Computed values

Task: estimate the rVV10 result for CdSn2I6 in C2/m, monoclinic (remark: without LO-TO splitting).
Answer: ω_max(Γ) 131 cm⁻¹

Q: What does DFT-PBEsol give for aluminium arsenate in P21, monoclinic (remark: without LO-TO splitting)?
A: The ω_max(Γ) is 1077 cm⁻¹.

Q: What does DFT-PBEsol give for Ti5VRh6 in Immm, orthorhombic (remark: without LO-TO splitting)?
A: The ω_max(Γ) is 307 cm⁻¹.

Q: What does PET-MAD-S 1.6 (machine-learned potential) give for LiNbOsSn in F-43m, cubic (remark: without LO-TO splitting)?
A: The ω_max(Γ) is 372 cm⁻¹.